Computed values

When orthorhombic Ni2ZrGe in Cmcm, no. 63 is calculated with r²SCAN, the V/N is 14.2 Å^3/atom.